r2SCAN meta-GGA gives the (001) surface of FePd7 (I4/mmm) a surface energy per unit area of 1.70 J m⁻². r2SCAN meta-GGA gives the (10-14) surface of Na6O(CO3)2 (R-3) a surface energy per unit area of 0.34 J m⁻². r2SCAN meta-GGA gives the (111) surface plane of cubic AuCuSc2 (Fm-3m, no. 225) a surface energy per unit area of 1.39 J m⁻². r2SCAN meta-GGA gives the (110) surface plane of tetragonal GaZn2CuNi2 (P4/mmm, no. 123) (spin-restricted) a surface energy per unit area of 1.44 J m⁻². r2SCAN meta-GGA gives the (21-31) surface plane of rhombohedral Al2Mo3W3 (R32, no. 155) a surface energy per unit area of 3.14 J m⁻². r²SCAN+rVV10 predicts that the (021) surface plane of orthorhombic BiPb2Sr (Cmcm, no. 63) (remark: perhaps lowered by a distortion) has a surface energy per unit area of 0.47 J m⁻². r²SCAN+U+rVV10 predicts that the (010) surface of Cu5O5N (P-1) (remark: perhaps lowered by a distortion) has a surface energy per unit area of 1.32 J m⁻². r2SCAN meta-GGA predicts that the (0001) surface plane of hexagonal Hf3Sc2B2C4 (P63/mmc, no. 194) has a surface energy per unit area of 3.04 J m⁻². r2SCAN meta-GGA predicts that the (001) surface of Sc7HfW11SbO48 (P1) has a surface energy per unit area of 0.68 J m⁻². r2SCAN meta-GGA gives the (010) surface plane of triclinic CoMn15Ca8P16 (P1, no. 1) (remark: may be polar) a surface energy per unit area of 1.10 J m⁻². r²SCAN+rVV10 predicts that the (110) surface of ZnAlSiN3 (I-42d) has a surface energy per unit area of 2.59 J m⁻². r2SCAN meta-GGA predicts that the (0001) surface plane of trigonal Zn3LaAs3 (P-3m1, no. 164) has a surface energy per unit area of 0.17 J m⁻².